DFT results

We ran r2SCAN+rVV10//rev-vdW-DF2 on palladium silicide(101̄1) in P6̄2m, hexagonal (outer planes as cut: Si/PdSi/Si/Pd at depths of 0.0/0.5/1.0/1.2 Å) (remark: not checked against measurements) and found that its E_surf (at mid-range chemical potentials) is 1.86 J m-2.

We ran LDA on r2SCAN+rVV10 geometries on a freestanding Hf₀.₅Zr₀.₅O₂ membrane with (001) faces and 6 cation layers, derived from the centrosymmetric Pbcn polymorph (indexed on a 5.0 × 5.7 × 5.2 Å cell, Hf and Zr in alternate planes, with 1 H2O taken up on each face per 28 Å² cell) (remark: the same calculation in r2SCAN+rVV10 missed its lab check) and found that its E_surf (mean of both faces, relative to the crystal and free H2O at 0 K) is 0.61 J m-2 and its adsorption energy per H₂O relative to the bare film (negative if favorable) is -2.088 eV.

We ran r2SCAN+rVV10 on an isolated slab with 8 metal-atom layers built from bulk ferroelectric Pca21 HfO₂ in the (111) orientation (polar axis c, with 4 H2O taken up on each face and 1 × (H⁺ taken off on the positive face and H⁺ added on the negative face) per 45 Å² cell) (remark: not checked against measurements) and found that its E_surf (mean of both faces, relative to the crystal and free H2O at 0 K) is -0.29 J m-2, its relative energy ΔE taking the bulk m-phase (P21/c) and isolated H₂O at 0 K as zero is -6.5 meV per cation, its parent-crystal ΔE vs. bulk monoclinic (P21/c) is 44.8 meV per cation and its H₂O adsorption energy per cell relative to the bare film (negative = favorable) is -12.190 eV.

When a t-ZrO₂ (101) slab in vacuum (P42/nmc, 5 cation layers) (indexed on a 3.6 × 3.6 × 5.2 Å cell, at +3% biaxial strain, bare) is calculated with PBEsol on r2SCAN+rVV10 geometries (remark: not checked against measurements; it may have no barrier to the lower form; only metastable), the E_surf (mean of both faces, relative to the equally strained crystal) is 1.29 J m-2, the energy relative to the unstrained bulk monoclinic (P21/c) phase is 513.8 meV per cation and the magnitude of the vacuum-level step across the film is 0.00 eV.

We ran PBEsol on the (4-1-30) surface of Ru in P63/mmc (unreconstructed, terrace ending in a close pair of planes, vicinal to (10-10), second lowest-energy edge termination in PBEsol, whose least coordinated atom is Ru with 5 neighbours) (remark: not checked against measurements) and found that its E_surf is 3.75 J m-2.

We ran r2SCAN+rVV10 on a free-standing (100) film of 8 cation layers cut from β (C2/m) Ga2O3 (indexed on a 12.2 × 3.0 × 5.8 Å cell, bare) (remark: not checked against measurements) and found that its E_surf (mean of both faces) is 0.89 J m-2, its energy relative to the bulk β (C2/m) phase is 122.6 meV per cation and its magnitude of the vacuum-level step across the film is 0.00 eV.

We ran optB88-vdW//rev-vdW-DF2 on titanium monosilicide(201) in Pnma, orthorhombic (outer planes as cut: TiSi/Ti/Ti/TiSi at depths of 0.0/0.6/0.7/1.3 Å, axes: 6.5 × 3.6 × 5.0 Å) (remark: not checked against measurements) and found that its E_surf (at mid-range chemical potentials) is 2.82 J m-2.

We ran PBEsol on r2SCAN+rVV10 geometries on a self-standing TiO₂(001) film of 10 cationic layers derived from the bulk brookite structure (indexed on a 9.2 × 5.4 × 5.1 Å cell, bare) (remark: not checked against measurements) and found that its E_surf (mean of both faces) is 1.03 J m-2 and its magnitude of the vacuum-level step across the film is 0.00 eV.

We ran PBEsol on the (3 3 1̄) face of ruthenium aluminide in Pm3̄m, cubic (unreconstructed, vicinal to (110), lowest-energy edge termination in PBEsol at midway chemical potentials, whose least coordinated atom is Al with 7 neighbours, with 0.5 more Al atoms per period than the crystal and its terraces would have) (remark: not checked against measurements) and found that its E_surf (chemical potentials midway between the pure elements' limits) is 2.53 J m-2.

When a freestanding rutile-type SnO₂ (P42/mnm) nanosheet with (101) faces and a thickness of 6 cation layers (with 1 × (O added as a peroxide) on each face per 27 Å² cell) is calculated with r2SCAN on r2SCAN+rVV10 geometries (remark: not checked against measurements), the E_surf (mean of both faces, relative to the crystal and free O2 at 0 K) is 2.21 J m-2, the formation energy from bulk rutile (P42/mnm) and free O₂ molecules at 0 K is 626.2 meV per cation, the adsorption energy per O atom as peroxide, relative to the bare film and O₂ (negative if favorable) is 0.833 eV and the magnitude of the vacuum-level step across the film is 0.00 eV.

When the (2 1 1̄) face of tungsten disilicide (C11b structure, unreconstructed, vicinal to (110), third lowest-energy edge termination in PBEsol at midway chemical potentials, whose least coordinated atom is W with 5 neighbours, with 1 fewer Si atom per period than the crystal and its terraces would have) is calculated with r2SCAN+rVV10 on rescaled PBEsol geometries (remark: not checked against measurements), the E_surf (chemical potentials midway between the pure elements' limits) is 3.60 J m-2.

When an isolated GaN(112̄0) slab of 10 cation planes built from the P6_3mc wurtzite phase (with 3 HF taken up on each face per 29 Å² cell) is calculated with r2SCAN on r2SCAN+rVV10 geometries (remark: not checked against measurements), the E_surf (mean of both faces, relative to the crystal and free HF at 0 K) is -1.29 J m-2, the relative energy (bulk P63mc wurtzite plus free HF at 0 K set to zero) is -231.2 meV per cation and the adsorption energy per HF relative to the bare film (negative if favorable) is -1.940 eV.

We ran r2SCAN+rVV10//rev-vdW-DF2 on platinum silicide(101) in Pnma, orthorhombic (outer planes as cut: Si/Pt2/Pt/Pt at depths of 0.0/0.2/1.7/1.8 Å, axes: 5.7 × 3.6 × 6.0 Å) (remark: not checked against measurements) and found that its E_surf (at mid-range chemical potentials) is 2.01 J m-2.

When zirconium trialuminide(112) in I4/mmm, tetragonal (outer planes as cut: Al2/AlZr/Al2/AlZr at depths of 0.0/0.7/1.3/2.0 Å, axes: 4.0 × 4.0 × 17.3 Å) is calculated with RPBE//rev-vdW-DF2 (remark: not checked against measurements), the E_surf (at mid-range chemical potentials) is 1.33 J m-2.

When a free-standing (100) film of 6 cation layers cut from body-centred tetragonal (P42/mnm) ZnO (indexed on a 5.5 × 5.5 × 3.3 Å cell, bare) is calculated with LDA on r2SCAN+rVV10 geometries (remark: not checked against measurements), the E_surf (mean of both faces) is 0.78 J m-2, the E_rel (ref. bulk WZ, P63mc) is 217.9 meV per cation, the energy of the crystal that it was cut from relative to the bulk wurtzite (P63mc) phase is 73.0 meV per cation and the magnitude of the vacuum-level step across the film is 0.01 eV.